Computed values

r2SCAN+rVV10 predicts that an unsupported 5-cation-layer ZrO₂ (110) slab cleaved from the tetragonal P42/nmc phase (indexed with a = 3.6 Å, b = 3.6 Å, c = 5.2 Å, no adsorbates, symmetry imposed) (remark: not checked against measurements; keeps its phase only while its symmetry is held) has a mean cation Bader charge in cation layer 1 (counted from the surface, mean of both faces) of 2.61 e, a mean cation Bader charge in cation layer 2 (counted from the surface, mean of both faces) of 2.68 e and a mean cation Bader charge in cation layer 3 (counted from the surface, mean of both faces) of 2.67 e.
r2SCAN+rVV10 gives an unsupported 8-cation-layer HfO₂ (100) slab cleaved from the tetragonal P42/nmc phase (indexing cell: 3.6 × 3.6 × 5.2 Å, in-plane lattice: relaxed, reference area: as cut, surfaces: bare) (remark: not checked against measurements; the film left that phase as it relaxed, and what it became depends on the search) a mean cation Bader charge in cation layer 1 (counted from the surface, mean of both faces) of 2.61 e, a mean cation Bader charge in cation layer 2 (counted from the surface, mean of both faces) of 2.62 e, a mean cation Bader charge in cation layer 3 (counted from the surface, mean of both faces) of 2.63 e and a mean cation Bader charge in cation layer 4 (counted from the surface, mean of both faces) of 2.64 e.
r2SCAN+rVV10 gives an unsupported 5-cation-layer Hf₀.₅Zr₀.₅O₂ (1̄11) slab cleaved from the monoclinic P21/c phase (Hf and Zr on alternate atomic planes, top and bottom surfaces each with 1 × (2 Cl in place of one O) per 44 Å² cell) (remark: not checked against measurements) a mean cation Bader charge in cation layer 1 (counted from the face with the higher vacuum level) of 2.63 e, a mean cation Bader charge in cation layer 2 (counted from the face with the higher vacuum level) of 2.66 e, a mean cation Bader charge in cation layer 3 (counted from the face with the higher vacuum level) of 2.66 e, a mean cation Bader charge in cation layer 4 (counted from the face with the higher vacuum level) of 2.67 e and a mean cation Bader charge in cation layer 5 (counted from the face with the higher vacuum level) of 2.63 e.